Simulation summary

SnSi2 in I-4m2, (001) plane strained biaxially by -1% / r2SCAN / calculated electronic band gap 0.45 eV
Al4N3P in Pm, (001) plane strained biaxially by -1.5% / HISS / calculated electronic band gap 2.01 eV
chalcopyrite CuInSe2 in I-42d, +2.4% biaxial strain in the (110) plane / HSE06 / calculated electronic band gap 0.69 eV; vs observed: unstrained CuInSe2 (I-42d): band gap 1.0 eV
CsKO2Cl in Cm, fixed CsRbO2Cl cell / HSEsol+SOC / calculated electronic band gap 0.00 eV
ordered Mg0.5Zn0.5O in P4/mmm, under 15 GPa / DD-r2SCANH / calculated electronic band gap 5.09 eV; vs observed: Mg0.5Zn0.5O (alloy): band gap 4.5 eV (film, metastable solid solution)
Ba2Ag2Bi2Se5S in Pm / HSE06 / calculated electronic band gap 1.46 eV
LiRuF6 in P312, (11-20) plane strained biaxially by +2% / GW (G0W0@HSE06) / calculated electronic band gap 5.97 eV
MgZn2CdS2Se2 in Pm / HSE06 / calculated electronic band gap 2.52 eV
CsRbK2BeAs2 in R3m / LDA / calculated electronic band gap 0.37 eV
CaZnO2 in P-4m2 / LDA / calculated electronic band gap 1.02 eV
Li2Cu2TiS4 in I-42m / BLYP / calculated electronic band gap 1.58 eV
BaZnGe in Cmcm / r2SCAN / calculated electronic band gap 0.00 eV
Sr4Mg4SiGe3 in Pm / LDA / calculated electronic band gap 0.00 eV
Pt2Au3 in R-3m, (0001) plane strained biaxially by -1% / HSE06 / calculated electronic band gap 0.00 eV
Ag6Zn in C2/m / r2SCAN+SOC / calculated electronic band gap 0.00 eV
Nb4TaMo in P-3m1 / HSE06 / calculated electronic band gap 0.00 eV
Co3RhFe2Ga2 in Fmmm / PBEsol / calculated electronic band gap 0.00 eV
SrP2O6 in C2/m / DSH / calculated electronic band gap 8.09 eV; vs observed: SrP2O6 (amorphous): optical gap 6.8 eV (metaphosphate glass, thin sample, edge at 180 nm, VUV transmission edge)
BaLaTe2 in R-3m / HISS+SOC / calculated electronic band gap 0.00 eV
Sr2AuSb in P4/mmm / HISS+SOC / calculated electronic band gap 0.00 eV
LaIrSiO in P4/nmm / HSE06 (remark: doubtful) / calculated electronic band gap 0.37 eV
Ga2AlP2Sb in P3m1, under 6 GPa / HSE06 / calculated electronic band gap 0.69 eV
NaIrS2 in P3m1 / GW (G0W0@r2SCAN) / calculated electronic band gap 1.89 eV
MoAl in Cmmm, fixed NbAl cell / r2SCAN / calculated electronic band gap 0.00 eV
wakefieldite (YVO4) / PBEsol / calculated electronic band gap 2.88 eV; vs observed: band gap 3.7 eV (host lattice of activated phosphor)
Ti4TaCo3 in P4/mmm, uniaxial strain ∥ [110]: +1.6% / HSE06 / calculated electronic band gap 0.00 eV
Cs3PS3 in R3m / GW (G0W0@LDA) / calculated electronic band gap 3.77 eV
Mg2ZnCd3O6 in P1 / r2SCAN+D4 / calculated electronic band gap 1.21 eV
BaGeO3 in R-3, (11-20) plane strained biaxially by +1% / HISS / calculated electronic band gap 5.92 eV
ZrVZn in P4/nmm, under 2.5 GPa / WC / calculated electronic band gap 0.00 eV
BaSrPd2Si2Ge4 in Amm2 / TPSS / calculated electronic band gap 0.00 eV
AlAs in P42/mnm, ε = -3.6% along [110], all other strain components zero / r2SCAN / calculated electronic band gap 1.60 eV; vs observed: unstrained AlAs (F-43m): band gap 2.17 eV (300 K, indirect)